Calculated properties

[SevenNet-0 (machine-learned potential)] RbMg4Sb3 in P4/mmm: bulk modulus B0 = 18 GPa